Simulation summary

1. TiMo2Si3Ge3 (C2): PET-OMat-S (machine-learned potential) polycrystalline transverse sound velocity 4.115 km s⁻¹, Debye temperature ΘD from the average sound velocity 554.2 K
2. ordered Sc0.5Ga0.25Al0.25N (#12): DFT-PBEsol polycrystalline transverse sound velocity 5.150 km s⁻¹, Debye temperature ΘD from the average sound velocity 790.4 K